Calculated properties

[transition-state theory on RPBE with PBEsol's prefactor] single Au adatom at a type-A step edge (square microfacet) of Zr(0001) (remark: the same calculation in r2SCAN+rVV10 missed its lab check on barriers; the program warned about an electronic state; the slab's magnetism may be an artefact; the prefactor is assumed, and may be tenfold off): step-edge exchange rate per path for adatom descent at 25 °C = 3900 s⁻¹, step-edge exchange rate per path for adatom descent at 100 °C = 200000 s⁻¹, step-edge exchange rate per path for adatom descent at 250 °C = 1.8e+07 s⁻¹, step-edge exchange rate per path for adatom descent at 400 °C = 2.2e+08 s⁻¹
[transition-state theory on r2SCAN+rVV10 with PBEsol's prefactor] isolated Mg adatom at the B-type step (triangular microfacet) on Pd(111) (remark: this method missed its lab check on barriers; the slab's magnetism may be an artefact; the prefactor is assumed, and may be tenfold off): step-edge exchange rate per path for adatom descent at 25 °C = 1.5e+07 s⁻¹, step-edge exchange rate per path for adatom descent at 100 °C = 1.8e+08 s⁻¹, step-edge exchange rate per path for adatom descent at 250 °C = 2.9e+09 s⁻¹, step-edge exchange rate per path for adatom descent at 400 °C = 1.3e+10 s⁻¹
[transition-state theory on r2SCAN+rVV10 with PBEsol's prefactor] single Bi adatom at a close-packed step of Ta(110) (remark: this method missed its lab check on barriers; the program warned about an electronic state; the slab's magnetism may be an artefact; the prefactor is assumed, and may be tenfold off): step-edge exchange rate per path for adatom descent at 25 °C = 0.00017 s⁻¹, step-edge exchange rate per path for adatom descent at 100 °C = 0.26 s⁻¹, step-edge exchange rate per path for adatom descent at 250 °C = 1100 s⁻¹, step-edge exchange rate per path for adatom descent at 400 °C = 110000 s⁻¹
[transition-state theory on r2SCAN+rVV10 with RPBE's prefactor] single Al adatom at a close-packed step of fcc Co(100) (remark: this method missed its lab check on barriers; the prefactor is assumed, and may be tenfold off): step-edge exchange rate per path for adatom descent at 25 °C = 41 s⁻¹, step-edge exchange rate per path for adatom descent at 100 °C = 7000 s⁻¹, step-edge exchange rate per path for adatom descent at 250 °C = 2.5e+06 s⁻¹, step-edge exchange rate per path for adatom descent at 400 °C = 6.3e+07 s⁻¹